Calculated properties

crystal  symmetry  system  method  remark  result
gaseous ZnEt(OH)  -  name: ethyl(hydroxo)zinc  B2GP-PLYP-D3(BJ)//ωB97X-D3(BJ)  not checked against measurements  vertical ionization potential 9.99 eV; adiabatic ionization energy (AIE) 9.33 eV
Co at the Ru(0001)/O-terminated α-quartz SiO2(0001) coincidence interface  -  most stable solute position, Γ = 1/0.82 atoms/nm², 13:4 interface supercell, twisted by 13.9°, SiO2 lattice strained -0.9% and -0.9%  r²SCAN  an idealized interface, with no sites tried inside the SiO2  smallest Co-O spacing around the Co solute 1.99 angstrom; smallest Co-Ru spacing around the Co solute 2.51 angstrom; smallest Co-Si spacing around the Co solute 2.64 angstrom; atoms-in-molecules (AIM) charge of the Co solute atom 0.56 e; Hirshfeld spin moment of the Co solute 1.97 Bohr magnetons; Voronoi volume V_V of solute Co 12.1 Å3
amorphous indium zinc oxide (In:Zn = 5:1 in atomic ratio) with interstitial hydrogen  -  charge state q = -1, hydroxyl with r(O–Zn) = 1.91, 1.96 Å and r(H···O) = 1.55 Å to the next O  r²SCAN  a learned potential made the glass; this method's wavenumbers just missed their lab check  harmonic O-H stretching frequency 2931 cm⁻¹; d(O–H) 1.000 angstrom; H Bader charge 0.61 e
O⁻ production by DEA to gas-phase COCl2 with CCl2 as the neutral fragment  -  -  PBE0-D3(BJ)//ωB97X-D3(BJ)  not checked against measurements  thermochemical onset at 0 K 5.88 eV
Σ = 17 [1-10] symmetrical tilt boundary on the (334) plane of b.c.c. W  -  -  r²SCAN  -  largest interstitial void radius, measured to the nearest nucleus 2.18 angstrom
interstitial H in amorphous In-Ga-Zn-O with an In:Ga:Zn atomic ratio of 1:1:4  -  model 3 (156 atoms/cell), Fermi level at E_C, reservoir ½H2  r²SCAN  a learned potential made the glass; not checked against measurements; the trap may ionise in a larger cell  formation energy of a hydroxyl with two nearby trapped electrons at the most stable site in charge state -1 0.73 eV
amorphous InGaZnO4  -  Zn atom (neighbours O at 1.91, 2.03, 2.03 and 2.10 Å; H at 1.78 Å; nearest metal Zn at 2.93 Å; 1.78 Å from the defect) at interstitial H (charge 0; as H on metal; nearest metals Zn at 1.8 Å, Zn at 2.7 Å, Ga at 3.0 Å, Ga at 3.3 Å and Ga at 3.3 Å)  r²SCAN  a learned potential made the glass; this form is never the stable one in HSE06  integrated s spin density within the atom's PAW sphere -0.007 electrons; l = 1 projected spin population in the atom's PAW augmentation sphere 0.011 electrons; d contribution to the atomic spin moment inside the PAW sphere 0.068 electrons
gaseous zirconium tetraiodide (ZrI4)  -  Zr atom (bonded to 4 I), free gas-phase molecule  RPBE ΔSCF on r2SCAN+rVV10 geometries  its lab check passed, but lacked some of these elements; less sure for a transition metal in a compound  Zr 3d5/2 core-level shift with respect to Zr bound to 4 Cl atoms in gaseous ZrCl4 -1.31 eV
3R-MoS2  -  Cr interstitial defect, μ_i = μ_i(pure element) for every species  HSE  a lower state may be missing; a hybrid suits this metal reservoir poorly; not checked against measurements  defect formation enthalpy with the Fermi energy at midgap 0.80 eV; preferred defect charge q with the electron chemical potential at mid-gap 1 e; defect formation energy ΔH_D,q (q = +2, E_F = E_V) -0.21 eV; defect formation energy ΔH_D,q (q = +1, E_F = E_V) 0.13 eV; defect formation energy ΔH_D,q (q = 0, E_F = E_V) 1.40 eV
gas-phase reaction RuI3 + SiH4 → RuHI2 + SiH3I  -  -  r2SCAN-D4//PBE0-D3(BJ)  not checked against measurements  molar enthalpy of reaction, Δ_rH_m, at 298 K 14.7 kJ mol⁻¹
Mg-Hf co-doped wurtzite AlN with 16.7% Mg and 16.7% Hf on the cation sites  -  (0001) film, equibiaxial strain -1%, one SQS realization, cell contents Al32Mg8Hf8N48  r2SCAN+rVV10  -  effective coordination number around N 3.8; mean bond distance of N to its bonded neighbours 1.932 angstrom
H-covered silicon (001) surface with 2×1 periodicity, apart from the reaction site, containing one subsurface Sb atom just under the reaction site  -  reaction SiHCl3(g) → SiHCl2* + Cl* (dissociative adsorption) at the two atoms of one dimer (bare Si and bare Si), surface supercell of 2.36 nm²  r2SCAN+rVV10  -  d(Si–Si) at the TS (bond formed) 3.03 angstrom; d(Cl–Si) at the TS (bond formed) 4.88 angstrom; d(Si–Cl) at the TS (bond cleaved) 2.06 angstrom; lower bound on the imaginary frequency of the transition state 97 cm⁻¹
clean Pt(111)  -  MoO2Br2 adsorbed, supercell area of 1.07 nm²  r2SCAN+rVV10  its electronic state is in doubt; the adsorbed molecule has a nearly broken bond  adsorption energy of the intact molecule, negative when bound -2.11 eV
complex of hydrogen with a Ge dangling bond (back-bonded to 2 Ge + 1 O) in the near-interface region of Al2O3 on Ge(001)  -  0.2 Å inside the Ge from interface 2, where its bottom (001) surface meets Al2O3  HSE  one site in one model; a lower structure may be missing; not checked against measurements  defect passivation energy with chemical potentials set by H2 molecules (Fermi energy at Ge midgap, negative if exothermic) -0.43 eV
amorphous As2Se3  -  reaction As-Se + H2O → As-OH + H-Se of one molecule with one As-Se bond, at one 2.43 Å bond picked as typical, with the attacked As bonded to 3 Se, and the leaving Se to 2 As at an angle of 98° to the bond, at the transition state  r2SCAN+rVV10  a learned potential made the glass  Bader atomic charge Q of the attacked arsenic centre 0.92 e; Bader charge on the leaving Se atom -0.51 e; Bader charge on the O atom of the molecule -1.22 e; net Bader charge on the transferring H 0.39 e
orthorhombic Al6Re  Cmcm  -  GGA-PBEsol  not checked against measurements  λ 0.389; transport e-ph coupling strength in the a direction, λ_tr,a 0.380; transport electron-phonon coupling constant λ_tr along b 0.394; transport EPC constant λ_tr (c axis) 0.437; Allen-Dynes logarithmic average phonon frequency 19.9 meV
GaN (wurtzite), Sc content 25% of cation sites  -  (0001) film, equibiaxial strain 0%, one SQS realization (Ga36Sc12N48), single polarization domain  LDA  not checked against measurements  stiffness tensor element c11 303 GPa; stiffness tensor element c12 147 GPa; stiffness tensor element c13 125 GPa; stiffness tensor element c33 269 GPa; stiffness tensor element c44 79 GPa
polar orthorhombic Hf0.5Zr0.5O2 whose cation sites are 12.5% Y and 6.25% Ti, with 3.12% of the O sites vacant to compensate  -  fully relaxed (zero stress), one Hf13Zr13Y4Ti2O62 SQS realization, single ferroelectric domain, Voigt axes 1 ∥ long lattice vector and 3 ∥ P counted from fluorite  LDA  not checked against measurements; the polar phase is strongly distorted  d33 -1.5 pm/V; d31 0.2 pm/V; d32 -1.2 pm/V; d15 0.0 pm/V; d24 11.4 pm/V; d33,f (clamped film, along c) -1.91 pm/V
zinc-blende InP  F-43m  Al on In's site, neutral, 1e20 defects/cm³  PBEsol (partly with r2SCAN force constants) + T-matrix and Boltzmann transport  the same calculation in r2SCAN missed its lab check  ⟨τ_ph-def⁻¹⟩ at 0.5 THz 0.040 ns⁻¹; ⟨τ_ph-def⁻¹⟩ at 1 THz 0.86 ns⁻¹; ⟨τ_ph-def⁻¹⟩ at 1.5 THz 7.1 ns⁻¹; ⟨τ_ph-def⁻¹⟩ at 2 THz 31 ns⁻¹; ⟨τ_ph-def⁻¹⟩ at 3 THz 210 ns⁻¹
isolated neutral Tc–Te atom pair  -  spin-polarized (unrestricted), lowest state found  scalar-relativistic LDA  unlike r2SCAN's  net number of unpaired spins at a separation of 1.2 Å 1; net number of unpaired spins at a separation of 1.8 Å 1
Ir(111) with a quarter monolayer of O adsorbed at fcc hollows in a (2×2) pattern  -  Cl atom (in Cl3Si; bonded to Si; one of 2 alike) of reacted Si2Cl6 (split into Cl2Si (on Ir and O), Cl3OSi (with O from the slab, on Ir) and Cl (on Ir)), coverage 0.98 × 10¹⁴ cm⁻²  r2SCAN+rVV10  other products may be lower  internuclear distance of the chlorine-silicon bond 2.01 angstrom; z coordinate relative to the highest non-hydrogen atom of the slab without adsorbate 4.3 angstrom
reaction Al(acac)(CH3)* → Al(acac)* + CH3* on Al-terminated θ-CuAl2(001)  -  acac: acetylacetonate  r2SCAN+rVV10//rev-vdW-DF2  the same calculation in rev-vdW-DF2 missed its lab check  activation energy from the adsorbed reactant 1.46 eV
the gas-phase dissociative ionization e⁻ + SeEtF → SeF⁺ + C2H5 + 2 e⁻  -  -  r2SCAN-D4//ωB97X-D3(BJ)  not checked against measurements  thermochemical onset at 0 K 12.25 eV
B3 AlAs  -  As vacancy, most favourable atomic arrangement for each defect charge  HSE  not checked against measurements  relaxation volume at charge +3, Fermi level at the top of the valence band 19.7 Å3; relaxation volume at charge +3, Fermi level at the bottom of the conduction band 9.4 Å3; biaxial strain coefficient of the formation energy ((001) plane, tensile strain positive) in charge state +3, Fermi energy at the valence-band maximum -97 meV/%; linear coefficient of E_f(ε) for uniaxial stress in the [110] direction, ε > 0 in tension, charge state +3, ε_F at the VBM -48 meV/%